{"compound": "Ni5Al3", "space_group": "Cmmm", "method": "SCAN", "remark": "doubtful: it includes the strain energy of another functional's geometry", "formation energy [eV atom⁻¹]": -0.65}
{"compound": "TiPdNiSi", "space_group": "F-43m", "method": "PBEsol", "volume per atom [Å3/atom]": 13.1}